Relaxed structures from a DFT study of Mo on Ga's site in GaAlAs2 (P-4m2)

They can include metastable forms and reference structures, such as a clean host or a free molecule. Learned potentials proposed many of the starting structures, and made any amorphous part.

A periodic cell (Al12As24Ga11Mo, net moment 3 μB), relaxed in HSE06:
48
Lattice="-4.0142 -8.0284 -5.6691 4.0142 -8.0284 5.6691 -8.0284 4.0142 5.6691" pbc="T T T"
Mo -4.01 -8.02 -5.633
Al -1.984 -10.043 -2.782
Al -6.037 -6.01 -2.79
Al -1.98 -5.996 -2.781
As -1.999 -12.073 -1.42
As -6.032 -8.025 -1.409
As -1.99 -8.019 -1.406
As -6.044 -3.997 -1.403
As -2.025 -3.976 -1.402
Ga -4.009 -8.014 -0.004
Ga -8.076 -4.006 -0.002
Ga -4.031 -4.01 0.025
Ga -0.005 -3.974 -0.004
As 0.002 -10.059 1.408
As -3.999 -10.028 1.394
As -8.052 -6.018 1.415
As -4.018 -6.025 1.434
As -0.003 -6.003 1.402
As -8.043 -2.005 1.423
As -4.007 -1.99 1.423
As 0.011 -14.019 1.523
As 0.004 -2.024 1.519
Al -6.014 -10.029 2.778
Al -2.005 -10.045 2.824
Al -6.04 -6.023 2.825
Al -2 -6.019 2.829
Al -6.026 -2 2.824
Al -2.029 -2.015 2.878
As -6.037 -12.052 4.153
As -6.014 -8.047 4.217
As -1.986 -8.037 4.221
As 2.029 -8.038 4.163
As -6.03 -4.013 4.228
As -6.032 0.013 4.227
As -2.007 -4.033 4.257
Ga -4.001 -8.05 5.639
Ga 0.039 -8.032 5.644
Ga -8.015 -8.063 5.659
Ga -8.016 -4.016 5.678
Ga -4.025 -4.02 5.653
Ga 0.009 -4.026 5.671
Ga -4.032 0.006 5.663
As -4.015 -6.04 7.044
As 0.026 -6.039 7.08
As -4.019 -2.007 7.062
Al -2.005 -6.044 8.443
Al -6.01 -6.043 8.456
Al -6.02 -1.997 8.463
